{"formula": "AcBiOTeS", "sg": "P4/nmm", "case": "(001) surface", "xc": "r2SCAN+rVV10", "surface energy per unit area [J/m²]": 0.24}
{"formula": "SrNi6PtAl6O18", "sg": "R-3", "case": "(10-11) surface", "xc": "DFT (r2SCAN)", "remark": "may be polar", "surface energy per unit area [J/m²]": 1.49}
{"formula": "Nb4Mn4Fe9Os3Ge4(02-21)", "sg": "No. 146", "xc": "r2SCAN+rVV10", "surface energy per unit area [J/m²]": 2.51}
{"formula": "ZrNb5C6(10-1)", "sg": "No. 12", "xc": "DFT (r2SCAN)", "surface energy per unit area [J/m²]": 1.60}
{"formula": "RbPO3", "sg": "P1", "case": "(10-2) surface", "xc": "DFT (r2SCAN)", "surface energy per unit area [J/m²]": 0.28}
{"formula": "GeSe2S(001)", "sg": "No. 33", "xc": "DFT (r2SCAN)", "surface energy per unit area [J/m²]": 0.30}
{"formula": "HfNbMn3Zn(20-21)", "sg": "No. 186", "xc": "DFT (r2SCAN)", "surface energy per unit area [J/m²]": 2.17}
{"formula": "AlO(NO3)", "sg": "No. 62", "case": "(001)-oriented surface", "xc": "DFT (r2SCAN)", "surface energy per unit area [J/m²]": 0.30}
{"formula": "NiZnP2", "sg": "P-3m1", "case": "(10-12) surface, no spin", "xc": "DFT (r2SCAN)", "surface energy per unit area [J/m²]": 0.60}
{"formula": "Zr3O(20-23)", "sg": "No. 180", "xc": "DFT (r2SCAN)", "surface energy per unit area [J/m²]": 1.89}
{"formula": "Cd4TlBiAs4(001)", "sg": "No. 10", "xc": "DFT (r2SCAN)", "surface energy per unit area [J/m²]": 0.34}
{"formula": "PdIn(100)", "sg": "No. 198", "xc": "DFT (PBEsol)", "surface energy per unit area [J/m²]": 1.06}
{"formula": "Fe4GaS8(100)", "sg": "No. 216", "case": "no spin", "xc": "DFT (PBEsol)", "surface energy per unit area [J/m²]": 0.24}
{"formula": "Li2Ca2NdYF12", "sg": "C2", "case": "(001) surface", "xc": "DFT (r2SCAN)", "surface energy per unit area [J/m²]": 0.70}
{"formula": "Fe4Be3Si(213)", "sg": "No. 140", "xc": "DFT (PBEsol)", "surface energy per unit area [J/m²]": 2.64}
{"formula": "Cs6BaCl8(100)", "sg": "No. 225", "xc": "DFT (r2SCAN)", "surface energy per unit area [J/m²]": 0.12}
{"formula": "zinc blende CuCl(110)", "xc": "DFT (r2SCAN)", "surface energy per unit area [J/m²]": 0.07}
{"formula": "Al2IrO6(0001)", "sg": "No. 163", "xc": "DFT (r2SCAN)", "surface energy per unit area [J/m²]": 0.98}
{"formula": "TaRhCu(001)", "sg": "No. 44", "xc": "DFT (r2SCAN)", "surface energy per unit area [J/m²]": 2.44}
{"formula": "Pa3N4(111)", "sg": "No. 220", "xc": "DFT (r2SCAN)", "surface energy per unit area [J/m²]": 1.32}
{"formula": "Li3NbTe4(100)", "sg": "No. 215", "xc": "DFT (r2SCAN)", "surface energy per unit area [J/m²]": 0.20}
{"formula": "Pd5Se(20-1)", "sg": "No. 12", "xc": "DFT (r2SCAN)", "surface energy per unit area [J/m²]": 1.02}
{"formula": "Rh2O3(II)-type Ga2O3(211)", "xc": "DFT (r2SCAN)", "surface energy per unit area [J/m²]": 1.34}
{"formula": "Co2Rh3(0001)", "sg": "No. 164", "xc": "DFT (r2SCAN)", "surface energy per unit area [J/m²]": 1.60}
{"formula": "Mn2NbSn", "sg": "Fm-3m", "case": "(110) surface", "xc": "r2SCAN+rVV10", "surface energy per unit area [J/m²]": 1.63}
{"formula": "ScBN2(114)", "sg": "No. 122", "xc": "DFT (r2SCAN)", "surface energy per unit area [J/m²]": 0.83}
{"formula": "MgAl2Se4", "sg": "Pm", "case": "(10-1) surface", "xc": "r2SCAN+rVV10", "remark": "may be polar", "surface energy per unit area [J/m²]": 0.51}
{"formula": "Na2CdSiO4", "sg": "I-42m", "case": "(112) surface", "xc": "DFT (r2SCAN)", "surface energy per unit area [J/m²]": 0.79}
{"formula": "MnCo8(301)", "sg": "No. 139", "xc": "DFT (r2SCAN)", "surface energy per unit area [J/m²]": 2.38}
{"formula": "LiCaFeF6", "sg": "P-31c", "case": "(11-24) surface", "xc": "DFT (r2SCAN)", "surface energy per unit area [J/m²]": 0.62}
{"formula": "Cs4SrCdTe4(110)", "sg": "No. 23", "xc": "r2SCAN+rVV10", "surface energy per unit area [J/m²]": 0.24}
{"formula": "Zr4V3CrAs4(100)", "sg": "No. 11", "xc": "DFT (r2SCAN)", "surface energy per unit area [J/m²]": 1.93}